Calculated properties

## bcc elemental potassium (110), 7.4 Å film
DFT (PBEsol) results
surface energy σ: 0.12 J/m2
experiment: K (bcc, Im-3m): mean surface energy 0.149 J/m²

## B20 RuGe (001) (space group P2<sub>1</sub>3, cubic), 4.8 Å film
r2SCAN+rVV10 results
remark: doubtful: it includes the strain energy of another functional's geometry
surface energy σ: 1.63 J/m2

## trigonal Al<sub>2</sub>NP (11-20) (space group P3m1, trigonal), 5.2 Å film
PET-OMAD-S+D3(BJ) (machine-learned potential) results
surface energy σ: 1.13 J/m2

## anatase (titanium(IV) oxide), (110) face, 4.0 Å film
DFT (PBEsol) results
surface energy σ: 1.59 J/m2
experiment: TiO2 (anatase, I41/amd): mean surface energy 0.74 J/m² (anhydrous surface)

## ScNbCo2Sb2 (space group R3m), (11-20) surface, 6.3 Å film
DFT-LDA results
surface energy σ: 2.08 J/m2

## trigonal Ag<sub>2</sub>In<sub>3</sub> (10-10) (space group P-3m1, trigonal), 4.1 Å film
DFT (PBEsol) results
surface energy σ: 0.82 J/m2

## orthorhombic perovskite magnesium metagermanate (100), 7.7 Å film
PBEsol+D3(BJ) results
remark: doubtful: it includes the strain energy of another functional's geometry
surface energy σ: 2.03 J/m2

## HfTaSi (space group Pnma), (010) surface, 3.6 Å film
PET-MAD-S 1.6 (machine-learned potential) results
surface energy σ: 2.66 J/m2

## tetragonal platinum dibismuthide (PtBi<sub>2</sub>) (space group I4/mmm, tetragonal), (100) face, 8.5 Å film
LDA (VWN) results
remark: doubtful: it includes the strain energy of another functional's geometry
surface energy σ: 0.76 J/m2

## rutile iridium(IV) oxide (100), 4.5 Å film
DFT (PBEsol) results
surface energy σ: 2.12 J/m2

## Pd (space group Fm-3m), (110) surface, 4.2 Å film
revPBE results
remark: doubtful: it includes the strain energy of another functional's geometry
surface energy σ: 1.41 J/m2
experiment: Pd (fcc, Fm-3m): mean surface energy 2.1 J/m²

## rhombohedral Ca<sub>2</sub>F<sub>3</sub>Cl (11-20) (space group R3m, rhombohedral), 7.8 Å film
DFT (PBE) results
surface energy σ: 0.45 J/m2

## orthorhombic HfZrTiN<sub>3</sub> (010) (space group Imm2, orthorhombic), 4.5 Å film
r2SCAN meta-GGA results
remark: doubtful: it includes the strain energy of another functional's geometry
surface energy σ: 1.60 J/m2

## tetragonal hafnium(IV) sulfide (HfS<sub>2</sub>) (space group I-42d, tetragonal), (110) face, 5.8 Å film
r2SCAN meta-GGA results
remark: doubtful: it includes the strain energy of another functional's geometry
surface energy σ: 0.04 J/m2

## FeSbS (space group P21/c), (010) surface, 11.7 Å film
SevenNet-l3i5 (machine-learned potential) results
surface energy σ: 0.63 J/m2

## matlockite-type BaFCl (space group P4/nmm), (100) surface, 8.9 Å film
DFT (PBE) results
surface energy σ: 0.36 J/m2

## tetragonal iron trigallide (FeGa<sub>3</sub>) (space group P4<sub>2</sub>/mnm, tetragonal), (001) face, 9.9 Å film
PET-OMat-S (machine-learned potential) results
surface energy σ: 1.51 J/m2

## MgC2 (space group I4/mmm), (001) surface, 11.2 Å film
DFT (PBE) results
remark: doubtful: it includes the strain energy of another functional's geometry
surface energy σ: 0.97 J/m2

## rhombohedral TiW<sub>4</sub> (0001) (space group R-3m, rhombohedral), 4.6 Å film
revPBE results
remark: doubtful: it includes the strain energy of another functional's geometry
surface energy σ: 3.40 J/m2

## monoclinic MgZnO<sub>2</sub> (010) (space group C2/m, monoclinic), 7.5 Å film
rigid-ion Morse (force field) results
surface energy σ: 1.98 J/m2

## ordered In0.25Ga0.25Al0.5N (space group Cm, monoclinic), (010) facet, 8.1 Å film
PBE+D3(BJ) results
remark: doubtful: it includes the strain energy of another functional's geometry
surface energy σ: 1.97 J/m2

## CoNiSi4 (space group R-3m), (11-20) surface, 7.5 Å film
DFT-LDA results
remark: doubtful: it includes the strain energy of another functional's geometry
surface energy σ: 1.92 J/m2

## rhombohedral CdPb (11-20) (space group R-3m, rhombohedral), 10.1 Å film
DFT-LDA results
remark: doubtful: it includes the strain energy of another functional's geometry
surface energy σ: 0.51 J/m2

## trigonal MgZnPI (11-20) (space group P3m1, trigonal), 4.3 Å film
optB88-vdW results
remark: doubtful: it includes the strain energy of another functional's geometry
surface energy σ: 0.44 J/m2

## Zr2CO (space group P4/mmm), (110) surface, 9.2 Å film
DFT (PBEsol) results
surface energy σ: 1.50 J/m2

## orthorhombic GaAl<sub>4</sub>Sb<sub>5</sub> (100) (space group Imm2, orthorhombic), 8.7 Å film
PET-MAD-S 1.6 (machine-learned potential) results
surface energy σ: 0.65 J/m2

## monoclinic Ti<sub>3</sub>MoSi<sub>2</sub>C<sub>6</sub> (100) (space group C2, monoclinic), 14.5 Å film
r2SCAN+D3(BJ) results
remark: doubtful: it includes the strain energy of another functional's geometry
surface energy σ: 1.79 J/m2

## MnAs (space group Pnma), (100) surface, 5.4 Å film
PET-OMat-S (machine-learned potential) results
surface energy σ: 1.55 J/m2

## monoclinic SnSiO<sub>4</sub> (100) (space group P2<sub>1</sub>, monoclinic), 13.9 Å film
PBE+D3(BJ) results
remark: doubtful: it includes the strain energy of another functional's geometry
surface energy σ: 0.42 J/m2

## monoclinic In<sub>3</sub>GaTe<sub>2</sub>Se<sub>2</sub> (100) (space group C2, monoclinic), 8.2 Å film
DFT (PBEsol) results
surface energy σ: 0.16 J/m2

## half-Heusler TiPtGe (space group F-43m), (110) surface, 12.5 Å film
optB88-vdW results
remark: doubtful: it includes the strain energy of another functional's geometry
surface energy σ: 2.08 J/m2

## tetragonal NbCrC (100) (space group P4/nmm, tetragonal), 4.6 Å film
r2SCAN meta-GGA results
remark: doubtful: it includes the strain energy of another functional's geometry
surface energy σ: 3.08 J/m2